Mo6C5 [C2/m], (110) surface, 8.9 Å film
functional: r2SCAN
E_vac − EF: 4.00 eV

(100) Cu2CeGe2 surface [#139], t_film = 4.1 Å
functional: PBEsol
E_vac − EF: 4.04 eV

(100) Zn2Mg3O5 surface [#12], t_film = 13.1 Å
functional: PBE
E_vac − EF: 5.11 eV

(010) Pt2GeSi surface [#26], t_film = 18.1 Å
functional: PBEsol
E_vac − EF: 4.70 eV

HfSeTe [#156], 2D sheet, number of layers: 2
functional: rev-vdW-DF2
remark: doubtful
E_vac − EF: 5.11 eV

InBiPCl [R3m], sheet, 1 layer
functional: PBE+D3(BJ)
remark: doubtful
E_vac − EF: 5.16 eV

(010) Al5ScN6 surface [#12], t_film = 4.4 Å
functional: vdW-DF-cx
E_vac − EF: 4.35 eV

(001) MnP-type nickel monogermanide surface, t_film = 5.7 Å
functional: PBE
E_vac − EF: 4.04 eV